{"formula": "amorphous hydrogenated silicon carbonitride (a-SiCN:H) containing 39 at.% hydrogen (Si₃₆N₂₂C₂₈H₅₄ model)", "case": "reaction Si-H + HBr → Si-Br + H2 of one molecule with one Si-H bond, at one 1.47 Å bond picked as typical, with the attacked Si bonded to 1 H and 3 N, and the leaving H to 1 Si, at the transition state", "xc": "r2SCAN+rVV10", "remark": "the glass is a bond-switching model", "imag. freq. (rest of host fixed) [1/cm]": 435, "d(Si–H) between the attacked and leaving atoms [Å]": 1.82, "d(Si–Br) between the attacked atom and the Br from the molecule [Å]": 2.84, "distance d(Br–H) between the molecule's Br and the H being transferred [Å]": 2.08, "H(leaving)–H(transferred) distance [Å]": 0.83}
{"formula": "a-HfSiO₄", "case": "reaction Hf-O + H2 → Hf-H + H-O of one molecule with one Hf-O bond, at one 1.94 Å bond picked for a low transition state and for a low product, with the attacked Hf bonded to 7 O, and the leaving O to 2 Hf at an angle of 122° to the bond, at the transition state", "xc": "r2SCAN+rVV10", "remark": "a learned potential made the glass; other bonds change too; the attacked bond doesn't fully break", "imag. freq. (rest of host fixed) [1/cm]": 1034, "d(Hf–O) between the attacked and leaving atoms [Å]": 2.07, "internuclear distance r between the target hafnium and the molecule's hydrogen atom that attacks it [Å]": 1.99, "internuclear distance r between the attacking and transferred H atoms of the molecule [Å]": 1.05, "distance d(O–H) between the leaving and transferred atoms [Å]": 1.21}
{"formula": "phosphosilicate glass with one P to eight Si (modelled as Si32P4O74)", "case": "reaction P=O + NH3 → P(NH2)-OH of one molecule with one P=O bond, at one 1.46 Å bond picked as typical, with the attacked P bonded to O at 1.46, O at 1.55, O at 1.57 and O at 1.57 Å, and the double bond's O to 1 P, at the transition state", "xc": "r2SCAN+rVV10", "remark": "the glass is a bond-switching model", "imag. freq. (rest of host fixed) [1/cm]": 1126, "distance from the attacked P to the double bond's O [Å]": 1.56, "d(P–N) between the attacked atom and the N from the molecule [Å]": 1.91, "distance d(N–H) between the molecule's N and the H being transferred [Å]": 1.38, "distance from the double bond's O to the transferred H [Å]": 1.15}
{"formula": "porous OSG low-k dielectric (SiCOH) with Si:CH3 = 3:2 (represented by Si₂₇C₁₈O₄₅H₅₄)", "case": "reaction Si-O + H2 → Si-H + H-O of one molecule with one Si-O bond, transition state of the attack on Si with 3 O and 1 C neighbours, at one 1.62 Å bond chosen for a low-lying TS, the departing O joined to 2 Si at 136° to the bond", "xc": "r2SCAN+rVV10", "remark": "the glass is a bond-switching model", "imag. freq. (rest of host fixed) [1/cm]": 893, "d(Si–O) between the attacked and leaving atoms [Å]": 1.81, "internuclear distance r between the target silicon and the molecule's hydrogen atom that attacks it [Å]": 1.71, "internuclear distance r between the attacking and transferred H atoms of the molecule [Å]": 1.24, "distance d(O–H) between the leaving and transferred atoms [Å]": 1.08}
{"formula": "amorphous silicon oxycarbide with 9% C and no H (modelled as Si42C10O64)", "case": "reaction Si-C + H2 → Si-H + H-C of one molecule with one Si-C bond, at one 1.89 Å bond picked as typical, with the attacked Si bonded to 3 O and 1 C, and the leaving C to 4 Si at angles of 107°, 114° and 117° to the bond, at the transition state", "xc": "r2SCAN+rVV10", "remark": "the glass is a bond-switching model; other bonds change too", "imag. freq. (rest of host fixed) [1/cm]": 1083, "d(Si–C) between the attacked and leaving atoms [Å]": 2.34, "internuclear distance r between the target silicon and the molecule's hydrogen atom that attacks it [Å]": 1.65, "internuclear distance r between the attacking and transferred H atoms of the molecule [Å]": 1.07, "distance d(C–H) between the leaving and transferred atoms [Å]": 1.33}
{"formula": "a-SiO₂ (normal density, bond-switching model)", "case": "reaction Si-O + H2O → Si-OH + H-O of one molecule with one Si-O bond, at the top of the barrier, for one 1.62 Å bond picked for a low TS, first shell of attacked Si: 4 O, of leaving O: 2 Si, angle at that O: 122°", "xc": "r2SCAN+rVV10", "remark": "the glass is a bond-switching model; the attacked bond doesn't fully break", "imag. freq. (rest of host fixed) [1/cm]": 988, "d(Si–O) between the attacked and leaving atoms [Å]": 1.79, "d(Si–O) between the attacked atom and the O from the molecule [Å]": 1.79, "distance d(O–H) between the molecule's O and the H being transferred [Å]": 1.32, "distance d(O–H) between the leaving and transferred atoms [Å]": 1.13}
{"formula": "a-SiC:H with 42 at.% H (modeled as Si₄₀C₄₄H₆₀)", "case": "reaction Si-C + HF → Si-F + H-C of one molecule with one Si-C bond, at one 1.89 Å bond picked as typical, with the attacked Si bonded to 4 C, and the leaving C to 2 H and 2 Si at angles of 105°, 107° and 115° to the bond, at the transition state", "xc": "r2SCAN+rVV10", "remark": "the glass is a bond-switching model; the highest of 2 saddles; a higher saddle may lie on the way", "imag. freq. (rest of host fixed) [1/cm]": 113, "d(Si–C) between the attacked and leaving atoms [Å]": 2.87, "d(Si–F) between the attacked atom and the F from the molecule [Å]": 2.13, "distance d(F–H) between the molecule's F and the H being transferred [Å]": 2.13, "distance d(C–H) between the leaving and transferred atoms [Å]": 1.09}
{"formula": "amorphous Si₂₈B₆P₄O₇₅ (BPSG, 3 B : 2 P : 14 Si)", "case": "reaction P=O + NH3 → P(NH2)-OH of one molecule with one P=O bond, at one 1.46 Å bond picked for a low product, with the attacked P bonded to 4 O, and the double bond's O to 1 P, at the transition state", "xc": "r2SCAN+rVV10", "remark": "the glass is a bond-switching model", "imag. freq. (rest of host fixed) [1/cm]": 1228, "distance from the attacked P to the double bond's O [Å]": 1.57, "d(P–N) between the attacked atom and the N from the molecule [Å]": 1.85, "distance d(N–H) between the molecule's N and the H being transferred [Å]": 1.33, "distance from the double bond's O to the transferred H [Å]": 1.18}
{"formula": "SiBCN (amorphous, 8 at% H, model formula Si₂₈B₂₄N₅₄C₈H₁₀)", "case": "reaction Si-C + NH3 → Si-NH2 + H-C of one molecule with one Si-C bond, transition structure for one typical scissile bond (originally 1.81 Å), attack at Si bearing 2 N and 2 C, leaving-group C attached to 2 B and 2 Si at 81°, 104° and 132° to the intact bond", "xc": "r2SCAN+rVV10", "remark": "the glass is a bond-switching model; other bonds change too; the attacked bond doesn't fully break", "imag. freq. (rest of host fixed) [1/cm]": 339, "d(Si–C) between the attacked and leaving atoms [Å]": 1.95, "d(Si–N) between the attacked atom and the N from the molecule [Å]": 1.94, "distance d(N–H) between the molecule's N and the H being transferred [Å]": 1.59, "distance d(C–H) between the leaving and transferred atoms [Å]": 1.15}